Calculated properties

Compound & Symmetry & System & Functional & Result \\
\hline
Hf$_{0.875}$Cr$_{0.125}$O$_{2}$ & P2$_{1}$/c & randomly mixed alloy & r2SCAN meta-GGA & formation enthalpy -3.55 eV per atom \\
Ba$_{8}$Al$_{10}$O$_{41}$B$_{12}$ & P$\bar{1}$ & O$_{i}$ center & r2SCAN with HSE06 band edges & ZPL for capture of a valence-band hole (initial charge state -2) 3.27 eV; E$_{rel}$ (h⁺ capture at q = -2) 1.32 eV; average phonon energy for hole capture in charge state -2 50 meV; lower bound on the Huang–Rhys factor S for hole capture in charge state -2 26.3; classical barrier height E$_{b}$ for nonradiative h⁺ capture at q = -2 0.72 eV; peak emission energy E$_{em}$ for hole capture at charge -2 (if radiative) 1.95 eV \\